DFT results

1. a-SiO2 with CH3 bonded to surface Si at 4.1 groups/nm², surface O atom (bonded to Si, and to O of the adsorbate; 1.5 Å below the adsorbate-free surface's top heavy atom) beside adsorbed atomic O, adsorption density 0.69 nm⁻²: r2SCAN on r2SCAN+rVV10 geometries (remark: one small patch, and a learned potential made the glass; at best metastable, as a reacted form is lower; a bond of the surface opens) Bader charge of O (ground state) -0.82 e
2. baddeleyite-type HfO2, Rh_i defect, in the q = -1 charge state: r²SCAN Bader charge of O (one atom 3.1 Å from the defect's centre, the higher in value of 2 sorts there) -1.30 e, Bader charge of Hf (one atom 4.9 Å from the defect's centre) 2.64 e
3. alpha-Al2O3 (#167), Cl_O-Cl_O, charge 0, atom: O with 3 Al at 1.78 to 1.91 Å, 2.2 Å from the defect: r²SCAN (remark: leaves out electrons in basins with no nucleus) Bader charge of O (ground state) -1.63 e, change in the Bader charge of O (from the perfect crystal) 0.04 e
4. bare amorphous InGaZnO4, surface O atom (bonded to 2 Zn, and to Si of the adsorbate; 0.1 Å above the adsorbate-free surface's top heavy atom) beside reacted SiH2I2 (split into H2ISi (on O) and I (on Zn)), coverage 0.86 per nm²: r2SCAN on r2SCAN+rVV10 geometries (remark: one small patch, and a learned potential made the glass; other products may be lower) Bader charge of O (ground state) -1.48 e, Bader charge of O (with the core hole, counting its charge) -0.88 e
5. Si(110) with a full monolayer of H, one bound to each top Si atom, O atom (in C2H5O2; bonded to C, and to Si of the surface) of reacted acetic acid (turned into C2H5O2 (with H from the slab, on Si)), adsorption density 0.80 nm⁻²: r2SCAN on r2SCAN+rVV10 geometries (remark: other products may be lower) Bader charge of O (ground state) -1.39 e, Bader charge of O (with the core hole, counting its charge) -0.82 e, adsorbate's gain of Bader electrons with the core hole (which overstates the charge transfer) 0.21